Compound & Symmetry & System & Functional & Remark & Result \\
\hline
iridium (Ir) & Fm$\bar{3}$m & random substitution of iridium by titanium, defect-to-lattice-site ratio 12.0:100 & GGA-PBEsol & - & r.m.s. atomic displacement √⟨u²⟩ relative to the lattice sites 0.04 Å; largest principal lattice strain in any cell vs. the perfect crystal at the same volume (±2 points) 0.1 % \\
baddeleyite (zirconia) & - & Ag$_{Zr}$, charge +2, spin 1/2, about C1 symmetry, nucleus: O with 3 Zr at 2.07 to 2.13 Å, 2.67 Å from the atom with the most spin & DD-PBE0 on HSE06 geometries & a lower, rearranged state exists & isotropic hyperfine interaction with the oxygen-17 nucleus -8.32 MHz; anisotropic ¹⁷O hyperfine coupling constant b (A∥ = a + 2b) -12.1 MHz; Voronoi spin population of the atom 0.071 electrons \\
Si(OH)$_3$–CH$_3$ + H$_3$O⁺(aq) (Si–C acid hydrolysis, low-k OSG cluster model) & - & dissociative reaction path, 1 M etchant, 4 added explicit waters & r2SCAN-D4/SMD//B3LYP-D4 & this method missed its lab check; a structure keeps a stray imaginary mode; probably too high, as the hydronium must stay beside the bond & Gibbs energy of the first transition state relative to the separated reactants (Si-C breaks and H transfer, 25 °C) 151.4 kJ/mol \\
an extra B atom in amorphous Ta36Si14N50 & - & relaxed from the largest voids, mean over sites & RPBE on r2SCAN geometries & not checked against measurements; a learned potential made the glass; the glass settled further at some sites; an estimate, as the glass settled further at some sites & heat of solution relative to bulk B 0.10 eV \\
reaction Zr(CH3CH(CH2)CH3)F3* + H* → ZrF3* + CH3CH(CH3)CH3* on Al-terminated D023-ZrAl3(110) & - & - & harmonic transition-state theory on r2SCAN+rVV10//rev-vdW-DF2 & the same calculation in rev-vdW-DF2 missed its lab check on barriers & common logarithm of the rate constant of the forward reaction in s⁻¹ per site, at 200 °C and unit coverages -1.3; common logarithm of the rate constant of the forward reaction in s⁻¹ per site, at 300 °C and unit coverages 1.5; common logarithm of the rate constant of the forward reaction in s⁻¹ per site, at 400 °C and unit coverages 3.4; log10 of the reverse rate constant in s⁻¹ at 300 °C, per site at unit coverages 4.2 \\
Sr/Hf co-substituted GaN in the layered hexagonal phase, kept flat, with cation-site fractions of 4.17% and 4.17%, respectively & - & zero stress, one Ga$_{44}$Sr$_2$Hf$_2$N$_{48}$ special quasirandom structure (SQS) & HSE06 on r2SCAN+rVV10 geometries & not checked against measurements & energy difference from the wurtzite phase, E − E$_{wurtzite}$ 431.5 meV per formula unit \\
AlN(0001) with 3/4 ML of F (1 ML = one per top-layer Al atom) & - & Cl atom (bonded to Al, and to Al of the surface; Cl-Al 2.56 Å, Cl-surface Al 2.21 Å) of intact adsorbed AlCl3, θ = 1.00 nm⁻² & PBEsol ΔSCF on r2SCAN+rVV10 geometries & its lab check passed, but had no case like this; the slab has an unscreened polarization field; partly dissociated, with a bond stretched by over 18%; the slab's own field lowers the top's lines by roughly 0.55 eV against the substrate's; at best metastable, as a reacted form is lower; a bond of the surface opens & Cl 2p3/2 BE (vs. E$_{vac}$ of the adsorbate-free surface, one-point calibration to experiment) 205.30 eV \\
monoclinic (P21/c) Hf0.5Zr0.5O2 with Na on 6.25% of the cation sites and compensating vacancies on 4.69% of the O sites & - & stress-free, one quasi-random Hf15Zr15Na2O61 cell & r2SCAN+rVV10 & not checked against measurements & orientationally averaged ε$_∞$ 4.53 \\
second reaction intermediate for cleavage of the Si–N bond in Si(NH$_2$)(OH)$_2$-NH$_2$ (silicon nitride cluster model) by H$_2$F$_3$⁻ in aqueous solution & - & 3 further explicit waters, etchant at 1 mol/L, associative path; at this point: adduct & ωB97M-V/SMD//B3LYP-D4 & - & Si-N Wiberg bond order (bond to the leaving group) 0.42; central Si atomic charge (IAO) 1.85 e; intrinsic atomic orbital (IAO) charge of the departing nitrogen -0.78 e; Wiberg index of the Si–F bond just formed 0.48 \\
bare Mo(110) & - & band of the rock of CH3 bonded to C (4 modes per cell) at the reacting site after the step Ru(dmbd)(CO)3 → Ru(dmbd)(CO)2* + CO* (dmbd = 2,3-dimethylbutadiene), 1.1 nm² cell & GGA-PBEsol & not checked against measurements; the product may have lower forms & I$_{IR}$ per cell (E ⊥ surface) 13 km/mol \\
gas-phase dissociation Ta(CH2SiMe3)Cl4⁻ → TaCl4 + CH2SiMe3⁻ & - & - & ωB97M-V//ωB97X-D3(BJ) & not checked against measurements & reaction energy for dissociation at 0 K 4.02 eV \\
unsaturated Si bond on an Si atom bonded to one Ge, one O and one Si near the interface of HfO$_2$/SiO$_2$ on Si$_{0.75}$Ge$_{0.25}$(001) with the in-plane lattice constant of Si & - & 0.6 Å into the Si0.75Ge0.25 from interface 1, the upper (001) face of Si0.75Ge0.25 against SiO2, total charge 0, reaction: Si-H + H2S → Si-SH + H2 & r2SCAN+rVV10 & one path at one site in one model; an end point may not be fully relaxed; not checked against measurements & energy of the transition state with respect to a lone neutral passivated site and a free H$_2$S molecule 2.14 eV \\
diamond-cubic germanium & Fd$\bar{3}$m & Fe$_{i}$, at the measured lattice, charge +1, spin 3/2, about C3v symmetry, nucleus: Fe with 10 Ge at 2.52 to 2.92 Å, part of the defect and with the most spin & DD-PBE0 on HSE06 geometries & transition-metal guests' couplings missed their lab check; the orbital term is left out, and may be large & isotropic component of the ⁵⁷Fe A tensor -11.9 MHz; axial component T of the ⁵⁷Fe hyperfine tensor (A∥ = a$_{iso}$ + 2T) 1.92 MHz \\
cobalt (Co) & Fm$\bar{3}$m & step running along the [010] direction on the (100) facet, vicinal model: unreconstructed (301), single-height steps, terrace width = 5.2 Å & LDA on rescaled PBEsol geometries & such dipoles came out smaller than the few measured ones & electric dipole moment of one repeat length of step (positive for work function change ΔΦ < 0) 0.158 D \\
the reaction MoCp2* + H* → Mo(Cp)* + CpH* on Si-terminated hexagonal MoSi2(10-11) & - & - & optB88-vdW//rev-vdW-DF2 & this method puts whole depositions too far uphill; the surface itself rearranges & reaction energy with each species adsorbed separately -0.28 eV \\
the reaction BH3* → BH2* + H* on Ru(10-15) precovered with 11.8 B per nm² & - & 1.35 nm² cell & rev-vdW-DF2 & not checked against measurements & reaction energy with each species adsorbed separately -0.17 eV \\
zincblende gallium arsenide & F$\bar{4}$3m & O$_{As}$-Sn$_{Ga}$ complex, charge +1, spin 1/2, about C3v symmetry, nucleus: As with 4 Ga at 2.44 to 2.46 Å, 4.81 Å from the atom with the most spin, mean of 3 alike & r2SCAN on HSE06 geometries & this charge is never the stable one; the isotropic part lacks core polarization; in a test radical the isotropic part was over 25% off the all-electron value & ⁷⁵As isotropic hfcc -2.64 MHz; axial component T of the As-75 hyperfine tensor (A∥ = a$_{iso}$ + 2T) 1.07 MHz \\
elementary step acac* + CH$_3$OH* -> Hacac* + CH$_3$O* on the Rh(100) surface & - & Hacac: acetylacetone (enol), acac: acetylacetonate & harmonic transition-state theory on RPBE//rev-vdW-DF2 & close to its periodic image, so may depend on the cell's size & log10 of the reverse rate constant in s⁻¹ at 300 °C, per site at unit coverages 7.7 \\
product-side complex on the gas-phase ligand-exchange pathway from Zr(CH$_3$)Cl$_3$ + Al(CH$_3$)$_3$ to Zr(CH$_3$)$_2$Cl$_2$ + Al(CH$_3$)$_2$Cl & - & total electron spin 0 & ωB97X-D3(BJ) & - & Al-Cl internuclear distance for the bond formed in going from reactants to products 2.25 Å; Al-Cl Mayer bond order (bond formed by the reaction) 0.70 \\
aqueous conversion of [Bi(C2H4NO2)(OH)(H2O)3]⁺ (pentagonal pyramidal, singlet, ligand bound by 1 amine N and 1 carboxyl O) to [Bi(C2H4NO2)(OH)(H2O)]⁺ (seesaw, singlet, ligand bound by 1 amine N and 1 carboxyl O) & - & balanced by liquid water; ligand, in any protonation state: glycinate & r2SCAN-D4/SMD//B3LYP-D4 with no outer waters & not checked against measurements & standard Gibbs energy change (ΔG°, 25 °C) 2.8 kJ mol⁻¹ \\
a Si vacancy near the interface of Si2N2O on Si(001) & - & 0.9 Å into the Si from interface 2, at a site bonded to 1 N + 1 O + 2 Si & HSE & one site in one model; this method missed its lab check & isotropic 29Si hyperfine parameter at the most spin-polarized atom in charge state +1 -232.4 MHz \\
Rh atom dissolved interstitially in amorphous La$_2$Si$_2$O$_7$ & - & charge state q = 0, lowest-energy site per supercell, averaged over supercells & r²SCAN & this method missed its lab check; a learned potential made the glass & nearest-neighbor distance of Rh 2.01 Å \\
4H-SiC (P63mc) doped with thallium to 3.0×10²¹ cm⁻³ (6.25% of the carbon sites) & - & dopants: neutral and periodic, site: hexagonal, neighbors: 4 Si, lattice: undoped r2SCAN, site symmetry: 3m, SOC: off & HSE06 on r2SCAN geometries & not checked against measurements; the structure may be peculiar to so small a cell; another form is close in energy, and other methods may prefer it & calculated mean energy of the third-lowest impurity band in the gap (above the valence band edge) 2.87 eV; calculated bottom of the third-lowest impurity band in the gap (above the valence band edge) 2.50 eV; calculated top of the third-lowest impurity band in the gap (above the valence band edge) 3.62 eV; filling of the third-lowest impurity band in the gap 50 %; share on Tl of the third-lowest impurity band in the gap 32 %; share on Tl's neighbors of the third-lowest impurity band in the gap 26 % \\
oxygen-vacancy–nitrogen complex near the interface of an amorphous HfO$_2$ film on amorphous In$_3$GaZn$_2$O$_8$ & - & 0.5 Å from interface 2 on the amorphous In$_3$GaZn$_2$O$_8$ side & TASK & one site in one model; the glass itself may hold the carrier; includes a wider rearrangement of the stack; the same calculation in HSE06 missed its lab check & (+4/+1) charge transition level above the VBM of amorphous In$_3$GaZn$_2$O$_8$ 0.56 eV \\